silicon, pair made of tin at a substitutional site and an interstitial carbon atom (Sn_Si–C_i), charge -1, spin 1/2, about Cs symmetry, nucleus: Si with 1 C at 1.79 Å and 3 Si at 2.32 to 2.41 Å, 3.1 Å from the atom with the most spin
functional: HSE06
remark: probably depends on the cell's size
integrated spin magnetization in the atom's Voronoi volume: 0.011 electrons
PAW-sphere s spin population of the atom: 0.006 electrons
spin-up minus spin-down p occupation in the atom's PAW sphere: 0.002 electrons